Within DFT (LDA), a 2D slab of GeBi2Se4 (R3m) (1 layer thick) (remark: doubtful) is found to have an IP of 5.02 eV. TiAuAl (I4mm) was studied in DFT (PBEsol), where its formation energy equals -0.47 eV atom⁻¹. ordered W0.8Mo0.2 (I4/m) was studied in r2SCAN+rVV10, where its density of electronic states g(E) within roughly 0.4 eV on either side of the Fermi level equals 0.473 states/eV per atom. Within hybrid DFT (HSE06), a neutral vacant boron site in BaB6 (Pm-3m) (in the boron-rich limit, using a cell of 28 atoms) (remark: doubtful: it includes the strain energy of another functional's geometry) is found to have a ΔEf of 5.16 eV. Mg5Pd4Ni (P4/mmm) was studied in DFT (PBEsol), where its average volume per atom equals 15.1 Å³ per atom. A (110)-oriented film of Fe4IrAl5 (~8 Å thick, outermost Al replaced by Zn) was studied in DFT (r2SCAN), where its density of electronic states g(E) within roughly 0.2 eV on either side of the Fermi level equals 0.501 states/eV per atom, its spin polarization P close to the Fermi level equals -13.78 % and its largest local magnetic moment (spin contribution) equals 2.893 Bohr magnetons. Hf4Ti2OsRu (P4/mmm) was studied in DFT (PBEsol), where its density of electronic states g(E) within roughly 0.4 eV on either side of the Fermi level equals 1.142 states/eV per atom and its ΔE_mix vs. P4/mmm Hf2TiRu and P4/mmm Hf2TiOs equals -1.635 meV/atom. Mg2Pd2Ga3 (C2/m) was studied in DFT (PBEsol), where its formation energy equals -0.56 eV atom⁻¹. A neutral vacant cobalt site in LiZrCoGe (F-43m) (32-atom supercell) was studied in DFT (r2SCAN), where its average outward displacement of the defect's nearest neighbors equals -0.061 Å and its largest displacement of a host atom equals 0.139 Å. K3NaOBr2 (I4mm) was studied in rSCAN, where its conduction-band effective mass equals 0.41 m_0. The (1 0 0) surface of Fr2MgF4 (I4/mmm) (8.4 Å slab) was studied in DFT (PBEsol), where its electron affinity χ equals 1.23 eV. Within r2SCAN+SOC, tellurium substituting for phosphorus in W3P (C2) (1 in every 8 substituted) is found to have a density of electronic states g(E) within roughly 0.4 eV on either side of the Fermi level of 0.591 states/eV per atom.